Simulation summary

Within r²SCAN, an In atom (neighbours O at 2.10, 2.10, 2.22, 2.23, 2.23 and 2.24 Å; nearest metal Ga at 3.02 Å; 5.2 Å from the defect) at an O vacancy holding one H (charge 0; as H on metal; the missing O was bonded to 1 In, 1 Ga and 1 Zn; nearest metals In at 2.1 Å, Zn at 2.1 Å, Ga at 3.0 Å, Ga at 3.5 Å and Zn at 3.7 Å) in amorphous InGaZnO₄ with a low mass density of 4.75 g cm⁻³ (remark: not checked against measurements; a learned potential made the glass; this method's Ga and In couplings were 30 to 70% too small in two measured radicals; the isotropic part lacks core polarization; this form is never the stable one in HSE06) is found to have a ¹¹⁵In Fermi contact hyperfine coupling of 69.3 MHz, a ¹¹⁵In hyperfine interaction along the principal axis of weakest coupling of 66.0 MHz, a ¹¹⁵In hyperfine interaction along the principal axis of second-strongest coupling of 66.6 MHz and a principal hyperfine parameter Aii of ¹¹⁵In (largest in magnitude) of 75.1 MHz.